Task: estimate the transition-state theory on r2SCAN+rVV10 result for tris(methylcyclopentadienyl)yttrium adsorbed on a full inhibitor layer of butanethiol (bound by BuSH + OH* → C4H9S* + H2O; 3.3 per nm²), less one molecule per cell, on amorphous HfO2 with 6.7 OH/nm² (supercell area of 1.19 nm²) (remark: not checked against measurements; one patch of a glass that a learned potential made; with estimated vibrations).
Answer: E_a(molecular desorption, 250 °C) in the Arrhenius rate law 1.41 eV, log10 of the prefactor of molecular desorption in s⁻¹ at 250 °C 19.8, log10 of the molecular desorption rate constant in s⁻¹ at 150 °C 3.0, log10 of the molecular desorption rate constant in s⁻¹ at 250 °C 6.2 and log10 of the molecular desorption rate constant in s⁻¹ at 350 °C 8.4

Q: What does transition-state theory on rev-vdW-DF2//r2SCAN+rVV10 give for (tert-butylimido)tris(dimethylamido)tantalum adsorbed on clean (111) facet of Cu (supercell area of 1.48 nm²) (remark: this method missed its lab check on desorption)?
A: The E_a(molecular desorption, 250 °C) in the Arrhenius rate law is 1.32 eV, the log10 of the molecular desorption rate constant in s⁻¹ at 150 °C is 6.9, the log10 of the molecular desorption rate constant in s⁻¹ at 250 °C is 10.0 and the log10 of the molecular desorption rate constant in s⁻¹ at 350 °C is 12.0.

Task: estimate the transition-state theory on ωB97M-V//r2SCAN+rVV10 result for (1-ethyl-1,4-cyclohexadiene)(ethylbenzene)ruthenium adsorbed on amorphous Al2O3 bearing 7.2 fluorine atoms per square nanometer (supercell area of 1.11 nm²) (remark: not checked against measurements; one patch of a glass that a learned potential made; the slab has a lower form).
Answer: E_a(molecular desorption, 250 °C) in the Arrhenius rate law 1.41 eV, log10 of the molecular desorption rate constant in s⁻¹ at 150 °C 2.1, log10 of the molecular desorption rate constant in s⁻¹ at 250 °C 5.4, log10 of the molecular desorption rate constant in s⁻¹ at 350 °C 7.5 and log10 of the molecular desorption rate constant in s⁻¹ at 450 °C 9.1

Task: estimate the transition-state theory on optB88-vdW//r2SCAN+rVV10 result for bis(cyclopentadienyl)cobalt adsorbed on a full inhibitor layer of butanethiol (bound by BuSH → C4H9S* + ½ H2; 5.7 per nm²), less one molecule per cell, on clean (0001) facet of Ru (supercell area of 1.57 nm²) (remark: not checked against measurements; with estimated vibrations).
Answer: E_a(molecular desorption, 250 °C) in the Arrhenius rate law 0.55 eV, log10 of the molecular desorption rate constant in s⁻¹ at 150 °C 9.9, log10 of the molecular desorption rate constant in s⁻¹ at 250 °C 11.1 and log10 of the molecular desorption rate constant in s⁻¹ at 350 °C 12.0

Task: estimate the transition-state theory on r2SCAN+rVV10 result for tricarbonyl(cycloheptatriene)molybdenum adsorbed on a full inhibitor layer of 3-hexyne (bound by hexyne → C6H9* + ½ H2; 2.8 per nm²) on bare (100) face of TiN (supercell area of 1.78 nm²) (remark: not checked against measurements; with estimated vibrations).
Answer: E_a(molecular desorption, 250 °C) in the Arrhenius rate law 0.56 eV, log10 of the prefactor of molecular desorption in s⁻¹ at 250 °C 17.9, log10 of the molecular desorption rate constant in s⁻¹ at 150 °C 11.2 and log10 of the molecular desorption rate constant in s⁻¹ at 250 °C 12.5

Q: What does transition-state theory on r2SCAN+rVV10 give for MoCl5 adsorbed on a full inhibitor layer of butanethiol (bound by BuSH + OH* → C4H9S* + H2O; 3.1 per nm²), less one molecule per cell, on amorphous Ta2O5 with 4.7 OH per nm² (1.27 nm² cell) (remark: not checked against measurements; one patch of a glass that a learned potential made; the slab has a lower form; with estimated vibrations)?
A: The E_a(molecular desorption, 400 °C) in the Arrhenius rate law is 1.37 eV, the log10 of the prefactor of molecular desorption in s⁻¹ at 400 °C is 17.4, the log10 of the molecular desorption rate constant in s⁻¹ at 250 °C is 4.1, the log10 of the molecular desorption rate constant in s⁻¹ at 400 °C is 7.1 and the log10 of the molecular desorption rate constant in s⁻¹ at 550 °C is 9.0.

Task: estimate the transition-state theory on optB88-vdW//r2SCAN+rVV10 result for RuO4 adsorbed on GaN(0001), with OH on three in four of the top Ga atoms and H2O on the rest (1.05 nm² cell) (remark: not checked against measurements; the polar slab has an unscreened field; the slab has a lower form).
Answer: E_a(molecular desorption, 250 °C) in the Arrhenius rate law 0.33 eV, log10 of the molecular desorption rate constant in s⁻¹ at 150 °C 11.4, log10 of the molecular desorption rate constant in s⁻¹ at 250 °C 12.2, log10 of the molecular desorption rate constant in s⁻¹ at 350 °C 12.7 and log10 of the molecular desorption rate constant in s⁻¹ at 450 °C 13.1

Q: What does transition-state theory on r2SCAN+rVV10 give for hydridodimethylaluminium adsorbed on a full inhibitor layer of (dimethylamino)trimethylsilane (bound by SiMe3(NMe2) + H* → SiC3H9* + C2H7N; 2.8 per nm²) on amorphous SiO2 with 4.1 OH/nm² (supercell area of 1.45 nm²) (remark: not checked against measurements; one patch of a glass that a learned potential made; the slab has a lower form; with estimated vibrations)?
A: The E_a(molecular desorption, 250 °C) in the Arrhenius rate law is 0.77 eV, the log10 of the prefactor of molecular desorption in s⁻¹ at 250 °C is 19.6, the log10 of the molecular desorption rate constant in s⁻¹ at 150 °C is 10.4 and the log10 of the molecular desorption rate constant in s⁻¹ at 250 °C is 12.2.

Task: estimate the transition-state theory on r2SCAN+rVV10 result for bis(dimethylamino)dimethylsilane adsorbed on clean distorted cubic-phase TaN(100) (supercell area of 1.54 nm²) (remark: not checked against measurements; a structure isn't fully relaxed; the ideal slab's distortion is peculiar to this cell).
Answer: E_a(molecular desorption, 250 °C) in the Arrhenius rate law 2.42 eV, log10 of the prefactor of molecular desorption in s⁻¹ at 250 °C 22.1, log10 of the molecular desorption rate constant in s⁻¹ at 150 °C -6.8, log10 of the molecular desorption rate constant in s⁻¹ at 250 °C -1.2, log10 of the molecular desorption rate constant in s⁻¹ at 350 °C 2.5 and log10 of the molecular desorption rate constant in s⁻¹ at 450 °C 5.2

Task: estimate the transition-state theory on r2SCAN+rVV10 result for tris(acetylacetonato)ruthenium adsorbed on hydroxylated m-ZrO2(-111) surface (4.5 bridging OH/nm²) (supercell area of 1.33 nm²) (remark: not checked against measurements; a lower, reacted state exists).
Answer: E_a(molecular desorption, 250 °C) in the Arrhenius rate law 1.25 eV, log10 of the prefactor of molecular desorption in s⁻¹ at 250 °C 20.6, log10 of the molecular desorption rate constant in s⁻¹ at 150 °C 5.7, log10 of the molecular desorption rate constant in s⁻¹ at 250 °C 8.6, log10 of the molecular desorption rate constant in s⁻¹ at 350 °C 10.5 and log10 of the molecular desorption rate constant in s⁻¹ at 450 °C 11.9

Task: estimate the transition-state theory on optB88-vdW//r2SCAN+rVV10 result for bis(ethylcyclopentadienyl)ruthenium adsorbed on a full inhibitor layer of butanethiol (bound by BuSH + OH* → C4H9S* + H2O; 5.8 per nm²), less one molecule per cell, on hydroxylated (0001) surface of hexagonal La2O3 with 10.0 OH groups per nm² (supercell area of 1.20 nm²) (remark: not checked against measurements; the slab has a lower form; the surface has many forms, and lower ones may exist; with estimated vibrations).
Answer: E_a(molecular desorption, 250 °C) in the Arrhenius rate law 0.96 eV, log10 of the molecular desorption rate constant in s⁻¹ at 150 °C 6.7, log10 of the molecular desorption rate constant in s⁻¹ at 250 °C 9.0 and log10 of the molecular desorption rate constant in s⁻¹ at 350 °C 10.4

Q: What does transition-state theory on optB88-vdW//r2SCAN+rVV10 give for tetrakis(dimethylamido)molybdenum adsorbed on a-WO3 surface (4.1 OH nm⁻²) representing the native oxide of tungsten (supercell area of 1.46 nm²) (remark: not checked against measurements; one patch of a glass that a learned potential made)?
A: The E_a(molecular desorption, 250 °C) in the Arrhenius rate law is 2.02 eV, the log10 of the molecular desorption rate constant in s⁻¹ at 150 °C is -3.0, the log10 of the molecular desorption rate constant in s⁻¹ at 250 °C is 1.7, the log10 of the molecular desorption rate constant in s⁻¹ at 350 °C is 4.8 and the log10 of the molecular desorption rate constant in s⁻¹ at 450 °C is 7.0.

Q: What does transition-state theory on r2SCAN+rVV10 give for tris(tert-butoxy)(hydroxy)silane adsorbed on a full inhibitor layer of aniline (bound by aniline → C6H6N* + ½ H2; 2.7 per nm²), less one molecule per cell, on clean (110) facet of W (supercell area of 1.48 nm²) (remark: not checked against measurements; with estimated vibrations)?
A: The E_a(molecular desorption, 250 °C) in the Arrhenius rate law is 1.46 eV, the log10 of the prefactor of molecular desorption in s⁻¹ at 250 °C is 19.7, the log10 of the molecular desorption rate constant in s⁻¹ at 150 °C is 2.2, the log10 of the molecular desorption rate constant in s⁻¹ at 250 °C is 5.6 and the log10 of the molecular desorption rate constant in s⁻¹ at 350 °C is 7.8.

Q: What does transition-state theory on optB88-vdW//r2SCAN+rVV10 give for HfCl4 adsorbed on a full inhibitor layer of pyridine (bound by pyridine → C5H4N* + H*; 2.0 per nm²), less one molecule per cell, on amorphous MoO3 with 4.1 OH/nm² (model of the native oxide on Mo) (supercell area of 1.46 nm²) (remark: not checked against measurements; a better pose may have been missed; one patch of a glass that a learned potential made; with estimated vibrations)?
A: The E_a(molecular desorption, 250 °C) in the Arrhenius rate law is 1.75 eV, the log10 of the molecular desorption rate constant in s⁻¹ at 150 °C is -2.6, the log10 of the molecular desorption rate constant in s⁻¹ at 250 °C is 1.4 and the log10 of the molecular desorption rate constant in s⁻¹ at 350 °C is 4.1.

Task: estimate the transition-state theory on r2SCAN+rVV10 result for tetrakis(tert-butoxo)hafnium adsorbed on amorphous Si3N4 with 4.3 F and 4.3 NH per nm² (1.16 nm² cell) (remark: not checked against measurements; crowded by its periodic images; one patch of a glass that a learned potential made; the slab has a lower form).
Answer: E_a(molecular desorption, 250 °C) in the Arrhenius rate law 1.15 eV, log10 of the prefactor of molecular desorption in s⁻¹ at 250 °C 20.6, log10 of the molecular desorption rate constant in s⁻¹ at 150 °C 6.9, log10 of the molecular desorption rate constant in s⁻¹ at 250 °C 9.5, log10 of the molecular desorption rate constant in s⁻¹ at 350 °C 11.3 and log10 of the molecular desorption rate constant in s⁻¹ at 450 °C 12.6

Q: What does transition-state theory on rev-vdW-DF2//r2SCAN+rVV10 give for MoCl5 adsorbed on a full inhibitor layer of (dimethylamino)trimethylsilane (bound by SiMe3(NMe2) + H* → SiC3H9* + C2H7N; 3.3 per nm²) on Si0.5Ge0.5(100) with OH on each dimer's Si and H on its Ge, on alternate sides of the row (supercell area of 1.22 nm²) (remark: not checked against measurements; one random arrangement of the alloy; with estimated vibrations)?
A: The E_a(molecular desorption, 400 °C) in the Arrhenius rate law is 0.54 eV, the log10 of the molecular desorption rate constant in s⁻¹ at 250 °C is 11.3, the log10 of the molecular desorption rate constant in s⁻¹ at 400 °C is 12.5 and the log10 of the molecular desorption rate constant in s⁻¹ at 550 °C is 13.2.

Q: What does transition-state theory on r2SCAN+rVV10 give for (cyclopentadienyl)indium adsorbed on a full inhibitor layer of (dimethylamino)trimethylsilane (bound by SiMe3(NMe2) → SiC5H14N* + ½ H2; 2.0 per nm²), less one molecule per cell, on clean (110) facet of Mo (supercell area of 1.54 nm²) (remark: not checked against measurements; with estimated vibrations)?
A: The E_a(molecular desorption, 250 °C) in the Arrhenius rate law is 2.47 eV, the log10 of the prefactor of molecular desorption in s⁻¹ at 250 °C is 17.5, the log10 of the molecular desorption rate constant in s⁻¹ at 150 °C is -11.9, the log10 of the molecular desorption rate constant in s⁻¹ at 250 °C is -6.3 and the log10 of the molecular desorption rate constant in s⁻¹ at 350 °C is -2.5.

Q: What does transition-state theory on optB88-vdW//r2SCAN+rVV10 give for HfCl4 adsorbed on a full inhibitor layer of butanethiol (bound by BuSH + NH2* → C4H9S* + NH3; 3.4 per nm²) on Si(100)-(2×1), with one NH2 and one H on each dimer, and every NH2 on the same side of the row (1.18 nm² cell) (remark: not checked against measurements; with estimated vibrations)?
A: The E_a(molecular desorption, 250 °C) in the Arrhenius rate law is 0.95 eV, the log10 of the molecular desorption rate constant in s⁻¹ at 150 °C is 5.6, the log10 of the molecular desorption rate constant in s⁻¹ at 250 °C is 7.8 and the log10 of the molecular desorption rate constant in s⁻¹ at 350 °C is 9.3.

Task: estimate the transition-state theory on r2SCAN+rVV10 result for tricarbonyl(trimethylenemethane)ruthenium adsorbed on a full inhibitor layer of aniline (bound by aniline + OH* → C6H6N* + H2O; 4.3 per nm²) on amorphous InGaZnO4 with 6.9 OH/nm² (supercell area of 1.16 nm²) (remark: not checked against measurements; one patch of a glass that a learned potential made; the slab has a lower form; with estimated vibrations).
Answer: E_a(molecular desorption, 250 °C) in the Arrhenius rate law 0.47 eV, log10 of the prefactor of molecular desorption in s⁻¹ at 250 °C 17.6, log10 of the molecular desorption rate constant in s⁻¹ at 150 °C 11.9 and log10 of the molecular desorption rate constant in s⁻¹ at 250 °C 13.0